{"compound": "MgBeSn₂P₄", "space_group": "I-4", "method": "HSE06", "theoretical least direct gap [eV]": 1.95, "theoretical band gap with spin-orbit coupling [eV]": 1.86}
{"compound": "TiNiSb", "space_group": "F-43m", "method": "r²SCAN", "density [g/cm³]": 7.32, "energy above competing phases [meV/atom]": 52, "cohesive energy [eV/atom]": 4.52, "states at Fermi level [per eV per atom]": 0.73}
{"compound": "MoPd₇", "space_group": "I4/mmm", "method": "r²SCAN", "theoretical band gap [eV]": 0.0}
{"compound": "Ag₄SnP₁₀", "space_group": "R3m", "system": "(10-17) surface", "method": "r²SCAN", "remark": "perhaps lowered by a distortion", "surface energy [J/m²]": 0.6}
{"compound": "MgMnO(PO₄)", "space_group": "Cc", "system": "(010) surface", "method": "r2SCAN+U", "remark": "with the NH3 split", "adsorption energy of NH3 on a metal or metalloid ion [eV]": -1.53}
{"compound": "Cu15Mg8CrO32", "space_group": "C2/m", "method": "r2SCAN+U", "volume [Å³ per atom]": 11}
{"compound": "V₆GeSi", "space_group": "Pm-3", "system": "(321) surface", "method": "r²SCAN", "surface energy [J/m²]": 2.5}
{"compound": "Hf₈AsTe₇Se₃₂", "space_group": "C2/m", "method": "vdW-DF-cx", "density [g/cm³]": 6.65, "energy above competing phases [meV/atom]": 53, "states at Fermi level [per eV per atom]": 0.19}
{"compound": "Fe₃₈O₃₉", "space_group": "P-1", "method": "r2SCAN+U", "largest atomic moment [μB]": 3.91, "magnetisation [T]": 0.00, "lead of parallel spins over the best other order [meV per magnetic atom]": -35}
{"compound": "Hf3TlN", "space_group": "Pm-3m", "method": "r²SCAN", "volume [Å³ per atom]": 18}
{"compound": "Ruddlesden-Popper Sr₂TiO₄", "space_group": "I4/mmm", "method": "r²SCAN", "density [g/cm³]": 5.00, "energy above competing phases [meV/atom]": -11, "experimental value": "density 4.7 g/cm³"}
{"compound": "SrGeO₃", "space_group": "P2₁/c", "method": "DD-r2SCANH with spin-orbit coupling", "excess of the least direct gap over the band gap by DD-r2SCANH [eV]": 0.02}
{"compound": "TbRhAs", "space_group": "Pnma", "system": "(210) surface", "method": "r²SCAN", "surface energy [J/m²]": 1.1}
{"compound": "aluminate sodalite Ca₄Al₆O₁₂S", "system": "(100) surface", "method": "r²SCAN", "remark": "perhaps lowered by a distortion", "surface energy [J/m²]": 1.6}
{"compound": "HgZn2S3", "space_group": "Cc", "method": "r2SCAN+rVV10", "net magnetic moment [μB per atom]": 0.0}
{"compound": "Ba₂Fe₂Ge₂N", "space_group": "C2/m", "method": "r²SCAN", "density [g/cm³]": 5.78, "energy above competing phases [meV/atom]": 7, "cohesive energy [eV/atom]": 4.22, "states at Fermi level [per eV per atom]": 0.40}
{"compound": "Y₄N₃", "space_group": "R-3m", "method": "r2SCAN+D4", "exfoliation energy [meV/Å²]": 142.7, "exfoliation energy without the dispersion term [meV/Å²]": 131.34}
{"compound": "HgBeTe₂", "space_group": "I-42d", "system": "start: r²SCAN", "method": "G0W0@r2SCAN", "least direct gap by G0W0 from r2SCAN [eV]": 2.08, "excess of the least direct gap over the band gap by G0W0 from r2SCAN [eV]": 0.00}
{"compound": "YSc₃O₆", "space_group": "Ia-3", "system": "Sn-on-Y substitution", "method": "r2SCAN, against HSE06's band edges", "defect's donor level, below the conduction-band bottom [eV]": 1.07, "defect's acceptor level, above the valence-band top [eV]": 4.34, "defect's deepest level, from the nearer band edge [eV]": 1.07}
{"compound": "Ta₂Rh₅Ge", "space_group": "P4/mmm", "method": "r²SCAN", "spin polarisation of the current, negative for the minority spin [%]": 0.00, "lowest plasma frequency of any direction [eV]": 3.82, "highest plasma frequency of any direction [eV]": 5.48, "resistivity times mean free path [10⁻¹⁶ Ω m²]": 11.8, "resistivity times mean free path, along the best axis [10⁻¹⁶ Ω m²]": 8.3, "resistivity times mean free path, along the worst axis [10⁻¹⁶ Ω m²]": 15.0}
{"compound": "Ta₂As₄O₁₅", "space_group": "P2₁", "method": "r²SCAN", "volume [Å³ per atom]": 15}
{"compound": "ScTiNi₂Sn₂", "space_group": "R3m", "system": "(01-15) surface, non-spin-polarized", "method": "r²SCAN", "surface energy [J/m²]": 1.7}
{"compound": "La₄Se₇S", "space_group": "P1", "method": "G0W0 with spin-orbit coupling", "theoretical band gap [eV]": 0.8}
{"compound": "Mg3Hg12FeSe16", "space_group": "I-43m", "method": "HSE06", "theoretical band gap [eV]": 0.8}